MoSi2-type Al2Os, 189Os Mössbauer spectrum by r2SCAN -> quadrupole coupling (Os) -23.06 mm/s, field gradient Vzz (Os) -32.4 ×10²¹ V/m², field gradient's asymmetry (Os) 0.00
yttrium chromium antimonide Y6CrSb2 in P-62m, 121Sb Mössbauer spectrum by r2SCAN+rVV10 -> quadrupole coupling (Sb) -0.05 mm/s, field gradient Vzz (Sb) 0.114 ×10²¹ V/m²
potassium yttrium osmium oxide KY2OsO6 in P2_1/c, 189Os Mössbauer spectrum by r2SCAN -> quadrupole coupling (Os) -14.82 mm/s, field gradient Vzz (Os) -20.8 ×10²¹ V/m², field gradient's asymmetry (Os) 0.50
sodium mercury osmium oxide Na2Hg2OsO6 in C2/m, 189Os Mössbauer spectrum by r2SCAN -> quadrupole coupling (Os) -18.51 mm/s, field gradient Vzz (Os) -26.0 ×10²¹ V/m², field gradient's asymmetry (Os) 0.20